formula  space group  system  functional  remark  calculated direct band gap [eV]
rhombohedral BaSrNCl(11-20)  R3m  15.7 Å film  HSE  -  1.748
monoclinic Sr2LuNbO6(010)  P21/c  5.8 Å film  HISS  -  5.002
rhombohedral Pb3SnS3Se  R3m  -  HISS+SOC  -  0.259
monoclinic Sb6S3Se2Te4  Cm  ultrathin sheet, 2 layers  HSEsol  -  0.800
monoclinic ordered CdS0.4Se0.6  C2  -  HSE  -  1.676
orthorhombic MoSSe  Pmmn  ultrathin sheet, 2 layers  HSE06+D3  -  2.019
monoclinic K2CdSnS4(100)  C2  7.1 Å film  HSE  -  2.983
Mg2NF  I41/amd  (110) surface, 4.4 Å film  GGA-PBEsol  doubtful: the gap is so narrow that the bands may be crossed or inverted  0.042
BNbO4  F-43m  (110) surface, 8.1 Å film  HSE  -  1.762
orthorhombic WSeTe  Pmmn  -  HSE  -  1.328
monoclinic Sr2ZnNAs(100)  P21/m  6.5 Å film  HSE12s  -  0.901
trigonal MgSc2SnO6  P-3m1  -  HSE  -  1.922
PbSnS2  C2/m  (010) surface, 6.2 Å film  HSE  -  0.947
MgRuO4  P2/c  (001) surface, 10.1 Å film  HSE  doubtful  0.609
trigonal Cs2ThI6(10-10)  P-3m1  14.5 Å film  HSE  -  4.161
trigonal PbAl2ZrO6(10-10)  P-3m1  6.0 Å film  HSE  -  3.538
monoclinic ZrSe2I2  C2/m  ultrathin sheet, 4 layers  HSE03+SOC  -  1.677
AuAlS2  P42/m  -  HSE  -  4.761
tetragonal Tl4InBr5(100)  I4/m  20.7 Å film  LDA  -  2.024
AcLaS4  -  (010) surface slab, about 8 Å thick (on the ordered crystal's own axes)  HSE  -  2.592
tetragonal scheelite BiVO4  -  -  HISS  -  3.871
orthorhombic ordered Cd0.4Zn0.6S0.8Se0.2(100)  Imm2  3.9 Å film  HSE  -  3.311
rhombohedral CaHgBr2(11-20)  R-3m  8.3 Å film  HSE  -  3.381
orthorhombic ordered PbS0.2Se0.4Te0.4(100)  Imm2  8.8 Å film  r²SCAN  -  0.947